With PBEsol, we obtain for lapieite (CuNiSbS3) ((001) plane strained biaxially by -1%) (remark: doubtful: the gap is so narrow that the bands may be inverted) a harmonic mean of the directional hole effective masses of 0.584 m0.
With r2SCAN+rVV10, we obtain for YOI [R-3m] a harmonic mean of the directional hole effective masses of 0.705 m0.
With BLYP, we obtain for AlVO4 [Cmcm, #63] a harmonic mean of the directional hole effective masses of 1.999 m0.
Calculations on Hf2ZrS5Se [P3m1, #156] with LDA (remark: doubtful: the gap is so narrow that the bands may be inverted) yield a harmonic mean of the directional hole effective masses of 0.270 m0.
As measured, unstrained ZnO (wurtzite, P63mc) has a hole mass of 0.59 m_e (single value). Calculations on rock-salt ZnO [Fm-3m] (-1.5% uniaxial strain along [111], other dimensions held) with r²SCAN (remark: doubtful) yield a harmonic mean of the directional hole effective masses of 0.775 m0.
With r²SCAN, we obtain for CsLaSn2O6 [P4/mmm, #123] (uniaxially strained by -1% along [001]) (remark: doubtful) a harmonic mean of the directional hole effective masses of 2.061 m0.
Calculations on HfTeHI [R3m, #160] with r2SCAN+D3(BJ) yield a harmonic mean of the directional hole effective masses of 0.604 m0.
With PBEsol, we obtain for orthorhombic-I ZrO2 (under +3% shear between [010] and [001]) a harmonic mean of the directional hole effective masses of 1.985 m0, a ΔE vs. the undeformed cell of 3.925 meV per atom and a shear stress component of 3.737 GPa.
With mTASK, we obtain for B5P2AsSb2 [R3m, #160] (R3m-ordered, unlike-pair fraction 12%) a harmonic mean of the directional hole effective masses of 0.214 m0.
With rVV10, we obtain for ScOI [P2/c, #13] (in the FeOI lattice) a harmonic mean of the directional hole effective masses of 0.702 m0.
With AM05, we obtain for CaIn2GeCl6 [R3, #146] a harmonic mean of the directional hole effective masses of 3.784 m0.
With PBEsol, we obtain for CdZn6Se7 [R3m, #160] ((0001) plane strained biaxially by -0.75%) a harmonic mean of the directional hole effective masses of 0.341 m0, a ΔE vs. the undeformed cell of 0.986 meV per atom and an average in-plane normal stress (+ tensile, − compressive) of -0.919 GPa.
Calculations on BaSr2CaHf2Ti2O12 [R3m] with r²SCAN yield a harmonic mean of the directional hole effective masses of 1.355 m0.
With PBEsol, we obtain for Sc2GeSe4 [P1, #1] (P1-ordered, unlike-pair fraction 61%) a harmonic mean of the directional hole effective masses of 0.703 m0 and a relative energy E_rel (reference: C2/m ordering) of 4.427 meV per atom.
Calculations on Rb3NaAg2Bi2 [Pm] with PBEsol yield a harmonic mean of the directional hole effective masses of 1.455 m0, a GH of 6.62 GPa, a Hill-averaged Young's modulus of 17.49 GPa, a Voigt-Reuss-Hill Poisson ratio ν_VRH of 0.322 and a polycrystalline longitudinal sound velocity of 2.176 km/s.
With rVV10, we obtain for C18H14O2Se2 [P-1, #2] (remark: doubtful) a harmonic mean of the directional hole effective masses of 1.478 m0.
With HSE06, we obtain for Cs2CoSeSF [Cm, #8] (uniaxially strained by -1% along [11-20]) (remark: doubtful) a harmonic mean of the directional hole effective masses of 1.421 m0.
Calculations on CdZn4S2Se3 [R3m, #160] ((0001) plane strained biaxially by -2.4%) with optPBE-vdW yield a harmonic mean of the directional hole effective masses of 0.275 m0.
Calculations on LuTeF [Cmcm, #63] with vdW-DF yield a harmonic mean of the directional hole effective masses of 0.397 m0.
Calculations on CsSiN [P4/nmm, #129] with r²SCAN (remark: doubtful) yield a harmonic mean of the directional hole effective masses of 2.246 m0.
With LDA, we obtain for CaSbS3 [R-3, #148] a harmonic mean of the directional hole effective masses of 1.520 m0.
With PBEsol, we obtain for Bi2SeO6 [Ccce, #68] (remark: doubtful) a harmonic mean of the directional hole effective masses of 1.536 m0.
Calculations on C7H6N2 [P2_1, #4] with rVV10 (remark: doubtful) yield a harmonic mean of the directional hole effective masses of 6.652 m0.
With TM, we obtain for C20H12F2N4O4 [C2/c] (+1.5% biaxial strain in the (100) plane) (remark: doubtful) a harmonic mean of the directional hole effective masses of 8.979 m0.
Calculations on Ga4AlP2As3 [Imm2, #44] ((010) plane strained biaxially by -1.2%) with PBEsol yield a harmonic mean of the directional hole effective masses of 0.174 m0, an optical transition energy (median) of 4.206 eV, a ΔE vs. the undeformed cell of 3.411 meV per atom and an average in-plane normal stress (+ tensile, − compressive) of -2.008 GPa.
Calculations on Cu2InAlSSe3 [P1, #1] with optB86b-vdW+U yield a harmonic mean of the directional hole effective masses of 0.364 m0.
Calculations on NaNbS2 [P-6m2, #187] ((0001) plane strained biaxially by -3%) with PBEsol yield a harmonic mean of the directional hole effective masses of 0.584 m0, a ΔE vs. the undeformed cell of 21.17 meV per atom and an average in-plane normal stress (+ tensile, − compressive) of -6.699 GPa.
Calculations on SrCuSeF [P4/nmm, #129] (in the SrCuSF lattice) with PBEsol (remark: doubtful) yield a harmonic mean of the directional hole effective masses of 0.591 m0.
With r²SCAN, we obtain for RbKCu4Cl4I2 [Pm, #6] ((100) plane strained biaxially by +4.5%) (remark: doubtful) a harmonic mean of the directional hole effective masses of 5.044 m0.
Calculations on Sn2Cd3S3Se2 [R3m] with r²SCAN yield a harmonic mean of the directional hole effective masses of 1.360 m0.
Calculations on InAlGe2O7 [C2/m, #12] with PBEsol (remark: doubtful) yield a harmonic mean of the directional hole effective masses of 2.653 m0.
Calculations on Al4SnGeTe2 [I-4, #82] (uniaxial [110] strain of +2.4%, laterally clamped) with PBEsol yield a harmonic mean of the directional hole effective masses of 0.171 m0, a ΔE vs. the undeformed cell of 4.227 meV per atom and a uniaxial tensile stress (negative in compression) of 2.013 GPa.